When orthorhombic NdNi4B (space group Imma) is calculated with r²SCAN, the shear modulus is 77 GPa and the Young's modulus is 200 GPa. We ran r2SCAN+U+rVV10 on triclinic Cu7Al2O10 (001) (space group P-1) and found that its surface energy is 0.8 J/m2.